Ti-Mo-Co compound Ti3MoCo2 (space group Fmm2) | SevenNet-0 (machine-learned potential) | lowest optical phonon at the zone centre (negative if imaginary) 73.87 cm⁻¹
manganese nickel nitride (Mn3NiN) (space group Pm-3m) | PBEsol (remark: doubtful) | density of states within about 0.2 eV of the Fermi level 1.032 states/eV per atom